alpha-GeSe, at the r2SCAN+rVV10 geometry by RPA → cohesive energy E_coh 3.30 eV/atom; vs experimental value: cohesive energy = 642 kJ/mol (heats of formation)
L12 PdAu3 [Pm-3m] by r2SCAN+rVV10 → cohesive energy E_coh 4.06 eV/atom